## C₂₀H₁₀Cl₈O₄ [P1̄]
DD-PBE0 results
calculated bandgap energy: 4.32 eV